Calculated properties

[a mean-field microkinetic model on rev-vdW-DF2 (worse than guessing on published processes)] thermal ALD of Ir on Ir(111) from IrH(CO)4, then (CH3)2NNH2, doses: 10 Pa for 2 s then 100 Pa for 10 s, with 5 s purges (remark: this model missed its lab check; the model has no sink for the precursor's carbon, so any that stays limits growth; unlimited, CVD-like growth from an endless supply of gas, with solid C favoured; not yet steady): net Ir gain per ALD cycle at a substrate temperature of 100 °C = 1.6 atoms/nm²
[a mean-field microkinetic model on optB88-vdW//rev-vdW-DF2 (worse than guessing on published processes)] thermal ALD of IrSi on Si-terminated IrSi(011) (axes b < a < c) from Ir(EtCp)(cod), then SiH4, doses: 10 Pa for 2 s then 100 Pa for 10 s, with 5 s purges, cod: 1,5-cyclooctadiene (remark: this model missed its lab check; growth from the precursor alone may be false; the model has no sink for the precursor's carbon, so any that stays limits growth; no growth of IrSi, with solid SiC favoured; that may be false, as this functional puts deposition too far uphill): net Ir gain per ALD cycle at a substrate temperature of 200 °C = 0.00 atoms/nm², net Si gain per ALD cycle at a substrate temperature of 200 °C = 0.00 atoms/nm², net Ir gain per ALD cycle at a substrate temperature of 400 °C = 0.00 atoms/nm², net Si gain per ALD cycle at a substrate temperature of 400 °C = 0.00 atoms/nm²